Computed values

Task: estimate the r²SCAN result for a random mixed crystal of (ScxIn1−x)2Si2O7 (x = 0.35) (#12).
Answer: mixing energy 2.1 meV/atom, interaction parameter 0.050 eV per shared site, density 4.45 g/cm³ and volume above Vegard's law 0.1 %